PBEsol (partly with r2SCAN force constants) + T-matrix and Boltzmann transport run on 3C-SiC, Ga_C, charge state +2, 3 unpaired electrons, free-carrier scattering neglected, defect concentration 1 × 10²⁰ cm⁻³ (remark: the same calculation in r2SCAN missed its lab check on dopants that give free carriers; the defect's scattering is probably a little low; leaves out scattering by the defect's spin or reorientation; may not be converged in the phonon mesh; from a small supercell, whose images affect the defect strongly) finished: κ_lat at 300 K with boundary scattering (L = 20 nm) = 28.1 W m-1 K-1, κ_lat at 300 K with boundary scattering (L = 100 nm) = 59.3 W m-1 K-1, κ_lat at 300 K with boundary scattering (L = 1000 nm) = 95.6 W m-1 K-1
r2SCAN + T-matrix and Boltzmann transport run on MgO, Znᵢ, charge state +2, free-carrier scattering neglected, defect concentration 1 × 10²⁰ cm⁻³ (remark: this method missed its lab check on dopants that give free carriers; the defect's scattering is probably a little low) finished: κ_lat at 300 K with boundary scattering (L = 20 nm) = 13.9 W m-1 K-1, κ_lat at 300 K with boundary scattering (L = 100 nm) = 20.0 W m-1 K-1, κ_lat at 300 K with boundary scattering (L = 1000 nm) = 25.0 W m-1 K-1
r2SCAN + T-matrix and Boltzmann transport run on corundum (Al₂O₃), Mgᵢ, defects of charge +2 at 1×10²⁰ cm⁻³, no scattering by free electrons or holes, mean over crystal directions (remark: this method missed its lab check on dopants that give free carriers; the defect's scattering is probably a little low) finished: LTC at 300 K with the defect modelled as massless and altering only the interatomic force constants = 32.4 W m-1 K-1
HSE06 (partly with r2SCAN force constants) + T-matrix and Boltzmann transport run on cubic BAs, Cr_B, charge state +1, 2 unpaired electrons, free-carrier scattering neglected, defect concentration 1 × 10²⁰ cm⁻³ (remark: the same calculation in r2SCAN missed its lab check on dopants that give free carriers; leaves out scattering by the defect's spin or reorientation; from a small supercell, whose images affect the defect strongly) finished: lattice thermal conductivity κL at 300 K in the mass-only approximation for defect scattering = 384 W m-1 K-1, lattice thermal conductivity at 300 K with defect scattering from force-constant changes only = 130 W m-1 K-1
PBEsol (partly with r2SCAN force constants) + T-matrix and Boltzmann transport run on zinc-blende AlAs (F-43m), Sn on As's site, charge -1, no free-carrier scattering, 1e20 defects/cm³ (remark: the same calculation in r2SCAN missed its lab check on dopants that give free carriers; the defect's scattering is probably a little low) finished: lattice thermal conductivity at 300 K with defect scattering from force-constant changes only = 47.9 W m-1 K-1
HSE06 (partly with r2SCAN force constants) + T-matrix and Boltzmann transport run on BN (F4̄3m), Feᵢ, q = +2, without phonon-carrier scattering (remark: the same calculation in r2SCAN missed its lab check on dopants that give free carriers; the defect's scattering is probably a little low; from a small supercell, whose images affect the defect strongly; rough, as a distortion around the defect is nearly unstable) finished: κL at 300 K with 1 × 10¹⁷ defects/cm³ = 896 W m-1 K-1, κL at 300 K with 1 × 10¹⁸ defects/cm³ = 838 W m-1 K-1, lattice thermal conductivity at 300 K for a defect concentration of 1 × 10¹⁹ cm⁻³ = 593 W m-1 K-1, lattice thermal conductivity κL (300 K, 1e20 defects/cm³) = 205 W m-1 K-1
PBEsol (partly with r2SCAN force constants) + T-matrix and Boltzmann transport run on cubic diamond (C), Zn_C, q = -2, without phonon-carrier scattering (remark: the same calculation in r2SCAN missed its lab check on dopants that give free carriers; from a small supercell, whose images affect the defect strongly) finished: κL at 300 K with 1 × 10¹⁷ defects/cm³ = 2290 W m-1 K-1, κL at 300 K with 1 × 10¹⁸ defects/cm³ = 2140 W m-1 K-1, lattice thermal conductivity at 300 K for a defect concentration of 1 × 10¹⁹ cm⁻³ = 1500 W m-1 K-1, lattice thermal conductivity κL (300 K, 1e20 defects/cm³) = 569 W m-1 K-1
PBEsol (partly with r2SCAN force constants) + T-matrix and Boltzmann transport run on wurtzite ZnO (P63mc), Fe on Zn's site, charge +1, 5 unpaired electrons, no free-carrier scattering, 1e20 defects/cm³, averaged over directions (remark: the same calculation in r2SCAN missed its lab check on dopants that give free carriers; the defect's scattering is probably a little low; leaves out scattering by the defect's spin or reorientation) finished: lattice thermal conductivity at 300 K with defect scattering from force-constant changes only = 43.6 W m-1 K-1
PBEsol (partly with r2SCAN force constants) + T-matrix and Boltzmann transport run on AlN, Feᵢ, defects of charge +2 at 1×10²⁰ cm⁻³, no scattering by free electrons or holes, mean over crystal directions (remark: the same calculation in r2SCAN missed its lab check on dopants that give free carriers; the defect's scattering is probably a little low) finished: κ_lat at 300 K with boundary scattering (L = 20 nm) = 26.9 W m-1 K-1, κ_lat at 300 K with boundary scattering (L = 100 nm) = 56.0 W m-1 K-1, κ_lat at 300 K with boundary scattering (L = 1000 nm) = 98.9 W m-1 K-1
PBEsol (partly with r2SCAN force constants) + T-matrix and Boltzmann transport run on GaP, Co_Ga, charge state -1, 3 unpaired electrons, free-carrier scattering neglected, defect concentration 1 × 10²⁰ cm⁻³ (remark: the same calculation in r2SCAN missed its lab check on dopants that give free carriers; the defect's scattering is probably a little low; leaves out scattering by the defect's spin or reorientation; the change in the bonds probably reaches beyond the atoms calculated) finished: κ_lat at 300 K with boundary scattering (L = 20 nm) = 7.36 W m-1 K-1, κ_lat at 300 K with boundary scattering (L = 100 nm) = 18.3 W m-1 K-1, κ_lat at 300 K with boundary scattering (L = 1000 nm) = 44.2 W m-1 K-1
HSE06 (partly with r2SCAN force constants) + T-matrix and Boltzmann transport run on ZnInGaO4 (R3m), Fe on In's site, ordered model, neutral, 5 unpaired electrons, 1e20 defects/cm³, averaged over directions (remark: the same calculation in r2SCAN missed its lab check; leaves out scattering by the defect's spin or reorientation; the real, disordered material conducts heat much less well) finished: lattice thermal conductivity κL at 300 K in the mass-only approximation for defect scattering = 24.4 W m-1 K-1, lattice thermal conductivity at 300 K with defect scattering from force-constant changes only = 24.7 W m-1 K-1
HSE06 (partly with r2SCAN force constants) + T-matrix and Boltzmann transport run on beta-Si₃N₄, As_N, N(6h) site, q = +2, off-site As resembling a vacancy-interstitial pair, without phonon-electron scattering, defect concentration 1×10²⁰ cm⁻³, directionally averaged (remark: the same calculation in r2SCAN missed its lab check on dopants that give free carriers; the defect's scattering is probably a little low; this method makes the pure crystal's conductivity far too high) finished: lattice thermal conductivity at 300 K with defect scattering from force-constant changes only = 69.6 W m-1 K-1
r2SCAN + T-matrix and Boltzmann transport run on GaAs, Bi_As, with 1 × 10²⁰ cm⁻³ of charge-neutral defects (remark: this method missed its lab check) finished: κ_lat at 300 K with boundary scattering (L = 20 nm) = 5.69 W m-1 K-1, κ_lat at 300 K with boundary scattering (L = 100 nm) = 10.8 W m-1 K-1, κ_lat at 300 K with boundary scattering (L = 1000 nm) = 17.4 W m-1 K-1
r2SCAN + T-matrix and Boltzmann transport run on zinc-blende InP (F-43m), As on In's site, neutral, 1e20 defects/cm³ (remark: this method missed its lab check) finished: lattice thermal conductivity κL at 300 K in the mass-only approximation for defect scattering = 48.2 W m-1 K-1, lattice thermal conductivity at 300 K with defect scattering from force-constant changes only = 18.1 W m-1 K-1
HSE06 (partly with r2SCAN force constants) + T-matrix and Boltzmann transport run on beta-Ga2O3 (C2/m), interstitial F, charge -1, no free-carrier scattering, 1e20 defects/cm³, axes b < c < a (remark: the same calculation in r2SCAN missed its lab check on dopants that give free carriers; the defect's scattering is probably a little low) finished: lattice thermal conductivity κ_lat in the [100] direction at 300 K = 11.0 W m-1 K-1, κph (∥ b, T = 300 K) = 17.0 W m-1 K-1, lattice thermal conductivity κL along c* at 300 K = 14.9 W m-1 K-1